| formula | space group | theory | local magnetic moment on Zr [μ_B] | local magnetic moment on Rh [μ_B] |
|---|---|---|---|---|
| Zr2RhZn3 | R-3m | r2SCAN | 0.48 | -0.04 |